Calculated properties

Calculations on the vacancy-P pair (VSi–PSi) in 3C-SiC (3C polytype, charge -1, Cs symmetry, local vibrational mode: the highest of 3, mainly a stretch of C-P) with r2SCAN (remark: may lie within the host's longitudinal optical band) yield a harmonic wavenumber ν̃ of 992 cm^-1.